solid In2(C6H12NO)2(Me)4 (C6H12NO has SMILES CC([O-])=NC(C)(C)C), molecular crystal, space group P-1, hypothetical packing copied from the Al analogue by PBE0-D4//rev-vdW-DF2 (remark: the same calculation in rev-vdW-DF2 missed its lab check on differences between like compounds; melting and decomposition are ignored; this method overstates metal-organics' vapor pressures, on average over tenfold) => log10 of the vapor pressure in Pa at 25 °C 0.6
solid Os(C10H22N2)O2 (C10H22N2 has SMILES CC(C)(C)[N-]CC[N-]C(C)(C)C), molecular crystal, space group Pbcn, 4 formula units per primitive cell by rev-vdW-DF2 (remark: this method missed its lab check on differences between like compounds; melting and decomposition are ignored; this method overstates metal-organics' vapor pressures, on average over tenfold; this functional's sublimation energies depend on the pseudopotentials) => log10 of the vapor pressure in Pa at 25 °C -3.7, log10 of the vapor pressure in Pa at 100 °C 0.3, log10 of the vapor pressure in Pa at 150 °C 2.2, log10 of the vapor pressure in Pa at 200 °C 3.6, temperature for a sublimation pressure of 1 Torr 421 K
solid C6H14S2Te (SMILES CC(C)S[Te]SC(C)C), molecular crystal, space group P-1, 2 formula units per primitive cell by r2SCAN+rVV10//rev-vdW-DF2 (remark: the same calculation in rev-vdW-DF2 missed its lab check on differences between like compounds; melting and decomposition are ignored) => log10 of the vapor pressure in Pa at 25 °C -0.7, log10 of the vapor pressure in Pa at 75 °C 1.7, log10 of the vapor pressure in Pa at 125 °C 3.5, log10 of the vapor pressure in Pa at 175 °C 4.9, temperature for a sublimation pressure of 1 Torr 359 K